Computed values

At the DFT-PBEsol level, wurtzite AlN:O with 6.25% anion-site substitution and 2.08% of cation sites vacant for charge compensation ((0001) film at -1% biaxial strain, Al47N45O3 cell, uniform polarization reversal through the layered hexagonal structure) (remark: not checked against measurements) shows a polarisation switching barrier of 441.6 meV per formula unit and an energy of the switched state relative to the initial state, with the dopant sites unchanged of 0.0 meV per formula unit.
At the DFT-r2SCAN level, La-doped polar orthorhombic HfO2 (Pca2₁) with La on 6.25% of cation sites and charge-compensating vacancies on 1.56% of O sites ((001) thin film, in-plane biaxial strain -1%, one Hf30La2O63 quasirandom supercell, homogeneous ferroelectric switching along the Pbcm path in which O²⁻ penetrates the cation planes) (remark: not checked against measurements) shows a polarisation switching barrier of 160.8 meV per formula unit, an energy of the switched state relative to the initial state, with the dopant sites unchanged of 5.7 meV per formula unit and a spontaneous polarisation along c, taken as half the switched charge of 67.0 μC/cm².
According to DFT-PBEsol, wz-AlN containing Mg and Zr at overall cation-site fractions of 25% and 25%, with both dopants limited to every other (0001) cation layer (unstressed, Al24Mg12Zr12N48 simulation cell, polarization switching of 48 f.u. along the lowest unconstrained path identified) (remark: not checked against measurements) has a polarisation switching barrier of 27.8 meV per formula unit.
According to HSE06 on r2SCAN+rVV10 geometries, wurtzite-structure AlN containing 8.33 at.% calcium and 8.33 at.% zirconium relative to total cations (film orientation (0001), biaxial strain -1%, one Al40Ca4Zr4N48 SQS, switching path: uniform, via layered hexagonal) (remark: not checked against measurements) has a polarisation switching barrier of 426.7 meV per formula unit.
According to HSE06 on r2SCAN+rVV10 geometries, wurtzite-structure AlN containing 16.7 at.% magnesium and 16.7 at.% hafnium relative to total cations ((0001) film, ε_xx = ε_yy = +1%, single SQS cell (Al32Mg8Hf8N48), lowest unconstrained switching pathway found, 48 f.u. switched) (remark: not checked against measurements) has a polarisation switching barrier of 56.0 meV per formula unit.
According to r2SCAN+rVV10, polar orthorhombic (Pca21) ZrO2 with uncompensated vacancies on 3.12% of the O sites ((111) film at +2% biaxial strain, Zr32O62 cell, uniform polarization reversal with oxygen crossing the cation planes, through Pbcm) (remark: not checked against measurements) has a polarisation switching barrier of 138.7 meV per formula unit, an energy of the switched state relative to the initial state, with the dopant sites unchanged of 4.4 meV per formula unit, a spontaneous polarisation along c, taken as half the switched charge of 68.6 μC/cm² and an OOP spontaneous polarization of 39.2 μC/cm².
At the DFT-r2SCAN level, Y-doped polar orthorhombic HfO2 (Pca2₁) with Y on 12.5% of cation sites and charge-compensating vacancies on 3.12% of O sites ((001) thin film, in-plane biaxial strain -2%, one Hf28Y4O62 quasirandom supercell, homogeneous ferroelectric switching along the Pbcm path in which O²⁻ penetrates the cation planes) (remark: not checked against measurements) shows a polarisation switching barrier of 200.7 meV per formula unit, an energy of the switched state relative to the initial state, with the dopant sites unchanged of 23.5 meV per formula unit and a spontaneous polarisation along c, taken as half the switched charge of 71.3 μC/cm².
According to DFT-r2SCAN, Ho-doped polar orthorhombic HfO2 (Pca2₁) with Ho on 12.5% of cation sites and charge-compensating vacancies on 3.12% of O sites (stress-free, single Hf28Ho4O62 special quasirandom structure, collective polarization reversal through the nonpolar tetragonal intermediate) (remark: not checked against measurements) has a polarisation switching barrier of 42.7 meV per formula unit, an energy of the switched state relative to the initial state, with the dopant sites unchanged of 36.1 meV per formula unit and a spontaneous polarisation along c, taken as half the switched charge of 37.0 μC/cm².
At the DFT (LDA) level, polar orthorhombic (Pca21) ZrO2 with La on 3.12% of the cation sites and H on 1.56% of the anion sites (stress-free, one quasi-random Zr31LaO63H cell, uniform polarization reversal with oxygen crossing the cation planes, through Pbcm) (remark: not checked against measurements) shows a polarisation switching barrier of 130.8 meV per formula unit, an energy of the switched state relative to the initial state, with the dopant sites unchanged of -0.1 meV per formula unit and a spontaneous polarisation along c, taken as half the switched charge of 65.8 μC/cm².
At the r2SCAN+rVV10 level, wurtzite-structure GaN containing 16.7 at.% zinc and 16.7 at.% silicon relative to total cations (film orientation (0001), biaxial strain +2%, one Ga32Zn8Si8N48 SQS, switching path: uniform, via layered hexagonal) (remark: not checked against measurements) shows a polarisation switching barrier of 479.6 meV per formula unit, an energy of the switched state relative to the initial state, with the dopant sites unchanged of 1.7 meV per formula unit and a spontaneous polarisation along c, taken as half the switched charge of 129.7 μC/cm².
At the HSE06 on r2SCAN+rVV10 geometries level, wurtzite-structure AlN containing 8.33 at.% gallium and 8.33 at.% lutetium relative to total cations (stress-free, single Al40Ga4Lu4N48 special quasirandom structure, lowest-barrier path found without constraints for polarization reversal in 48 formula units) (remark: not checked against measurements) shows a polarisation switching barrier of 80.7 meV per formula unit.
At the HSE06 on r2SCAN+rVV10 geometries level, Ba,W-codoped polar orthorhombic ZrO2 (Pca2₁) with 3.12% Ba and 3.12% W on the cation sites (unstressed, one Zr30BaWO64 SQS, uniform polarization inversion, SA-type oxygen displacement across the cation planes, Pbcm structure on the path) (remark: not checked against measurements) shows a polarisation switching barrier of 149.4 meV per formula unit.
At the DFT (LDA) level, Ce-doped polar orthorhombic Hf0.5Zr0.5O2 (Pca2₁) with Ce on 12.5% of cation sites ((111) epitaxial film, biaxial strain of -2%, alloy modelled by one Hf14Zr14Ce4O64 SQS, spatially uniform switching via a tetragonal structure) (remark: not checked against measurements) shows a polarisation switching barrier of 33.7 meV per formula unit, an energy of the switched state relative to the initial state, with the dopant sites unchanged of 13.4 meV per formula unit and a spontaneous polarisation along c, taken as half the switched charge of 53.0 μC/cm².
According to DFT-r2SCAN, Ba-doped polar orthorhombic HfO2 (Pca2₁) with Ba on 6.25% of cation sites and charge-compensating vacancies on 3.12% of O sites ((111) film, ε_xx = ε_yy = 0%, single SQS cell (Hf30Ba2O62), lowest unconstrained switching pathway found, 32 f.u. switched) (remark: not checked against measurements) has a polarisation switching barrier of 29.9 meV per formula unit.
At the HSE06 on r2SCAN+rVV10 geometries level, orthorhombic Pca2_1 HfO2:Sr (3.12% of cation sites) with compensating vacancies on 1.56% and additional uncompensated vacancies on 1.56% of the O sites (stress-free, single Hf31SrO62 special quasirandom structure, lowest-barrier path found without constraints for polarization reversal in 32 formula units) (remark: not checked against measurements; may be too high; a path that begins at a vacancy wasn't tried) shows a polarisation switching barrier of 64.9 meV per formula unit.
At the r2SCAN+rVV10 level, Ge,Ti-codoped polar orthorhombic ZrO2 (Pca2₁) with 3.12% Ge and 3.12% Ti on the cation sites (stress-free, single Zr30GeTiO64 special quasirandom structure, collective polarization reversal through the nonpolar tetragonal intermediate) (remark: not checked against measurements) shows a polarisation switching barrier of 26.1 meV per formula unit, an energy of the switched state relative to the initial state, with the dopant sites unchanged of 4.3 meV per formula unit and a spontaneous polarisation along c, taken as half the switched charge of 48.1 μC/cm².